Calculated properties

- FeAl12 (space group Im-3, #204): DFT (r2SCAN) modulus of rigidity 68.0 GPa, modulus of elasticity 163 GPa, lateral contraction ratio ν 0.20, mass per unit volume 3.08 g cm⁻³, bulk modulus under hydrostatic loading 89.4 GPa, universal anisotropy factor AU 0.00
- Cs2SeO3 (cesium selenite) (space group P-3m1, #164): DFT (r2SCAN) modulus of rigidity 7.4 GPa, modulus of elasticity 20.0 GPa, lateral contraction ratio ν 0.35, mass per unit volume 4.33 g cm⁻³, bulk modulus under hydrostatic loading 22.1 GPa, universal anisotropy factor AU 0.68